Simulation summary

## ZrSiTe (zirconium silicon telluride), nanosheet, +2% uniaxial strain along a shortest lattice vector
PBEsol results
2D uniaxial stress σ (positive in tension): 3.386 N/m